Computed values

DFT-r2SCAN predicts that an O atom (bonded to 1 In and 3 Ga; 2.76 Å from the defect) at an O vacancy holding one H (charge +1; as H on metal; the missing O was bonded to 3 In and 1 Zn; nearest metals In at 2.1 Å, In at 2.1 Å, In at 2.5 Å, Zn at 2.7 Å and Ga at 3.1 Å) in amorphous phase of InGaZnO$_{4}$ (3 K/ps quench) (remark: such values missed their lab check; a learned potential made the glass) has a ¹⁷O NMR quadrupolar coupling parameter C_Q of 2.65 MHz and an asymmetry parameter η of the electric field gradient tensor of 0.43.